DFT results

[r²SCAN+D3(BJ)] BaBiFSr in P4/nmm, tetragonal (remark: without LO-TO splitting): highest zone-center phonon = 206 cm⁻¹